DFT results

r2SCAN meta-GGA gives an O atom (bonded to 1 In, 1 Ga and 2 Zn; 3.02 Å from the defect) at interstitial H (charge -1; as H on metal; nearest metals Zn at 1.8 Å, In at 1.9 Å, Zn at 2.5 Å, Ga at 2.8 Å and In at 3.1 Å) in reduced-density amorphous InGaZnO₄ (ρ = 5.53 g cm⁻³) (remark: such values missed their lab check; a learned potential made the glass; usually not the lowest form at this charge) a ¹⁷O NMR quadrupolar coupling parameter C_Q of -2.25 MHz and an asymmetry parameter of the nuclear quadrupole interaction of 0.88.
r2SCAN meta-GGA gives an O atom (bonded to 2 Ga and 2 Zn at 1.86 to 2.08 Å) in amorphous indium gallium zinc oxide with an atomic ratio of In:Ga:Zn = 3:1:2 (defect-free, quenched sample 2) (remark: such values missed their lab check; a learned potential made the glass) a ¹⁷O NMR quadrupolar coupling parameter C_Q of -3.34 MHz and an asymmetry parameter of the nuclear quadrupole interaction of 0.54.